First-principles data

formula & symmetry & case & functional & remark & result & observed \\
\hline
Sc$_{5}$Se$_{6}$ & C2/m & - & DFT-r2SCAN & - & mass density 4.84 g/cm^3; energy relative to competing phases -23 meV per atom; crystal binding energy relative to isolated atoms 5.15 eV atom⁻¹; DOS at E$_{F}$ 0.48 per eV per atom & - \\
K5GdO4 & Pmmn & - & r²SCAN+rVV10 & - & formation enthalpy -1.88 eV atom⁻¹ & - \\
NdOSbZn & P4/nmm & - & DFT-HSE06 & 4f levels left out & calculated band gap 0.85 eV & - \\
CuLu$_{3}$Se$_{7}$Si & P6$_{3}$ & - & DFT-r2SCAN & - & formation enthalpy -1.42 eV atom⁻¹ & - \\
B$_{2}$Co$_{2}$U (1 1 0) & I4/mmm & no spin & DFT-PBEsol & - & surface energy per unit area 2.66 J/m2 & - \\
Ni3Al2Ge & P4/mmm & - & DFT-r2SCAN & - & formation enthalpy -0.45 eV atom⁻¹ & - \\
Be$_{4}$GdHg$_{14}$LiSe$_{20}$ & P1 & - & r²SCAN+rVV10 & - & mass density 7.34 g/cm^3; energy relative to competing phases 64 meV per atom; crystal binding energy relative to isolated atoms 2.63 eV atom⁻¹ & - \\
CN$_{2}$ScZr$_{2}$ & P-3m1 & - & DFT-r2SCAN & - & formation enthalpy -1.76 eV atom⁻¹ & - \\
GeO$_{4}$Sn$_{2}$ & P4$_{2}$/mbc & - & DFT-r2SCAN & - & average surface energy γ$_{avg}$ of the Wulff particle 0.30 J/m2; percentage area of the main crystallographic form in the equilibrium habit 43 %; flatness of the equilibrium crystal shape 1; elongation of the Wulff polyhedron 2.59; sphericity of the equilibrium crystal shape 0.83; formation energy of a 5 nm nanoparticle -1.501 eV atom⁻¹ & - \\
ZrSiO & P4/nmm & - & DFT-r2SCAN & - & B$_{0}$ 184 GPa & - \\
double perovskite Ba$_{2}$CdO$_{6}$Te & - & - & DFT-r2SCAN & - & shear modulus 63 GPa; Young's modulus E 163 GPa & - \\
Bi14GeTcAs8S12 & P3m1 & - & r²SCAN+rVV10 & - & atomic volume 25.8 Å^3/atom & - \\
Sc4Hf3Zr2C6N2HF & R-3m & - & DFT-r2SCAN & - & elongation of the Wulff polyhedron 1; flatness of the equilibrium crystal shape 32.12; percentage area of the main crystallographic form in the equilibrium habit 95 %; average surface energy γ$_{avg}$ of the Wulff particle 0.25 J/m2; sphericity of the equilibrium crystal shape 0.22 & - \\
NaPdSn (1 0 1) & Pnma & - & DFT-r2SCAN & on (101), C next to Pd, O to Na and Sn & r2SCAN final-state (FS) energy of CO$_{2}$ split into neighbouring adsorbates 0.02 eV & - \\
orthorhombic LaO$_{3}$Sc (1 0 0) & Pnma & - & r²SCAN+rVV10 & - & ionization potential (semilocal DFT) 6.28 eV; χ (semilocal DFT) 1.77 eV & - \\
Hf$_{3}$In$_{4}$O$_{12}$ & P-1 & - & DFT-HSE06 & - & calculated band gap 4.28 eV & - \\
LiCl & F-43m & - & r²SCAN+rVV10 & - & calculated lowest direct bandgap 6.67 eV & LiCl (rock salt, Fm-3m): band gap 9.4 eV (mostly low-temperature values) \\
GdKO$_{2}$ & R-3m & - & DFT-r2SCAN & - & maximum on-site magnetic moment 6.86 Bohr magnetons; magnetisation μ$_{0M}$ 0.00 T; energy of the lowest non-ferromagnetic order relative to the ferromagnetic state -4 meV per magnetic atom & - \\
Zr3Ni2Si3 & P-62m & (30-31) surface, no spin & DFT-r2SCAN & - & electron work function 3.75 eV & - \\
Bi$_{2}$Ge$_{3}$O$_{9}$ & P6$_{3}$/m & - & DFT-r2SCAN & - & calculated band gap 3.71 eV & - \\
PdSb$_{2}$Sc$_{2}$ & R3m & interstitial H (H$_\text{i}$) & r²SCAN+rVV10 & - & binding energy of a single interstitial H atom -0.79 eV; volume change on inserting one H atom 0.9 Å³; net cell magnetic moment change ΔM for one added H atom 0.00 Bohr magnetons & - \\
rock-salt MgS & Fm-3m & atoms: as cut & DD-RSH-CAM & - & bandgap calculated with the DD-RSH-CAM functional 4.45 eV & - \\
ordered Hf$_{1.5}$Zr$_{0.5}$Si & Fmm2 & - & DFT-r2SCAN & - & atomic volume 18.8 Å^3/atom & - \\
Nb2O3(SO4)2 & R32 & - & DFT-HSE06 & - & calculated lowest direct bandgap 3.76 eV; calculated band-gap energy (incl. SOC) 3.74 eV & - \\
CsYO2 & P63/mmc & - & DD-r²SCANH with spin-orbit coupling & - & calculated band gap 5.38 eV & - \\
AlLiMg$_{2}$O$_{4}$ & Pmc2$_{1}$ & - & DFT-r2SCAN & - & shear modulus 113 GPa; Young's modulus E 277 GPa & - \\
TeZr (0001) & R-3m & - & DFT-r2SCAN & - & surface energy per unit area 0.07 J/m2 & - \\
AlMgNaP$_{2}$ & P2$_{1}$/c & - & DFT-r2SCAN & - & calculated band gap 2.30 eV & - \\
LaCu3Ti4O12 & Im-3 & - & DFT-r2SCAN & - & shear modulus 114 GPa; Young's modulus E 292 GPa & - \\
Ti2GeSeS4 & P21/m & - & DFT-HSE06 & - & calculated lowest direct bandgap 0.43 eV; calculated band-gap energy (incl. SOC) 0.32 eV; mass density 3.31 g/cm^3; energy relative to competing phases 19 meV per atom & - \\
LiCa7Cu8O16 & Cm & (102) surface & DFT-r2SCAN & - & surface energy per unit area 1.13 J/m2 & - \\
Au$_{2}$Y & I4/mmm & - & r²SCAN+rVV10 & - & net magnetic moment μ 0.00 μB per atom & - \\